* InSb3Se3Te3 (space group Cm), on the lattice of BiSb3Se3Te3: PBE+D3(BJ) mean distance to the nearest neighbour 2.917 Å, mean distance from the In site to its 6 nearest neighbours 2.998 Å